First-principles data

DFT-PBEsol run on B3 (zinc blende) Al0.67Sc0.33N with compensating vacancy fractions of 2.08% on the cation site and 2.08% on the N site, σ = 0, single SQS configuration, Al31Sc16N47 (remark: not checked against measurements) finished: E − E_wz = 128.3 meV per formula unit